Simulation summary

β-SiC, Mn interstitial defect (Mnᵢ), q = +2, 5 unpaired spins, without phonon-carrier scattering by PBEsol (partly with r2SCAN force constants) + T-matrix and Boltzmann transport (remark: the same calculation in r2SCAN missed its lab check on dopants that give free carriers; the defect's scattering is probably a little low; leaves out scattering by the defect's spin or reorientation; may not be converged in the phonon mesh) → lattice thermal conductivity at 300 K (1e17 defects/cm³) 481 W/(m K), lattice thermal conductivity at 300 K (1e18 defects/cm³) 470 W/(m K), lattice thermal conductivity at 300 K (1e19 defects/cm³) 389 W/(m K), lattice thermal conductivity at 300 K (1e20 defects/cm³) 210 W/(m K)